First-principles data

bare α-Al2O3(0001), band of the antisymmetric Al-O stretch of O bonded to three Al and Hf (mixed with the symmetric Hf-O stretch of O bonded to three Al and Hf; Al-O stretch of O bonded to three Al and Hf; the higher in wavenumber of 2 such; one mode per cell) at the reacting site before the step HfCl3* → HfCl2* + Cl* (earlier: HfCl4 dissociates at its bond to Cl), 1.4 nm² cell by rev-vdW-DF2 (remark: other bonds also changed, which the equation doesn't show) => mean bond distance of the stretching bonds 1.815 Å